First-principles data

Crystal & Space group & Case & Functional & Remark & Result \\
\hline
In2GeTe & R-3m & - & r²SCAN+rVV10 & - & density 6.88 g/cm³; energy above competing phases 127 meV/atom; cohesive energy 3.04 eV/atom; states at Fermi level 0.53 per eV per atom \\
Au$_7$Rh & #225 & - & r²SCAN+rVV10 & - & net magnetic moment 0.00 μB/atom \\
GaMg$_7$ & #187 & - & r2SCAN meta-GGA & - & formation energy -0.03 eV/atom \\
Cr$_2$PrSi$_2$C & #123 & - & r²SCAN+rVV10 & - & volume 14.6 Å³/atom \\
Ni$_4$Fe$_3$Zr$_2$ & #12 & (010) slab & r2SCAN meta-GGA & - & surface energy 2.34 J/m2 \\
ZrSr$_{16}$Ge$_{15}$O$_{48}$ & #225 & (100) slab & r2SCAN meta-GGA & - & surface energy 1.20 J/m2 \\
MoTa$_2$Ti & #71 & (010) slab & r2SCAN meta-GGA & - & work function 4.73 eV \\
Cr$_5$Mo$_4$ & #139 & non-spin-polarized & r2SCAN meta-GGA & - & formation energy 0.24 eV/atom \\
Pb2As2O5 & P21/c & - & r2SCAN meta-GGA & - & shear modulus 21 GPa; Young's modulus 51 GPa \\
In$_8$PtBi$_8$Sr$_7$Ba$_8$O$_{48}$ & #1 & - & B3LYP & - & formation energy -1.91 eV/atom \\
TaCrSr$_2$O$_6$ & #225 & - & r2SCAN meta-GGA & - & magnetisation 0.00 T \\
In$_2$Sc$_4$O$_9$ & #165 & - & HSE06 hybrid DFT & - & volume 12.0 Å³/atom \\
BaO5PdTb2 & P4/mbm, No. 127 & V(O)⁰ & r2SCAN meta-GGA & 4f moments left out & change of the net moment by a vacancy 0.00 μB \\
olivine-type MgCaGeO$_4$ & - & - & a search for surface states (r²SCAN) & - & computed reach of filled surface states into the gap 0.10 eV \\
In$_3$Y$_9$N$_2$ & #164 & - & r2SCAN meta-GGA & - & formation energy -0.91 eV/atom \\
Ho3Cu3Sb4 & I-43d & (110) surface & r2SCAN meta-GGA & 4f levels left out & ionization energy 3.50 eV \\